We ran rev-vdW-DF2//r²SCAN+rVV10 on the etch step (*Ge)2(*GeF)GeF + MeOH(g) → (*Ge)2(*GeF)Ge(OCH3) + HF(g) (MeOH replacing F) on Ge(100)-(2×1):F with one F per dimer atom (1.28 nm² surface cell) (remark: r2SCAN+rVV10 missed its lab check on barriers) and found that its ΔE‡ relative to the adsorbed reactants is 0.30 eV, its TS energy relative to isolated reactants is -0.39 eV, its reverse barrier from the adsorbed products is 0.27 eV and its overall barrier height (greatest energy of any state above any preceding one, desorption steps included) is 0.64 eV.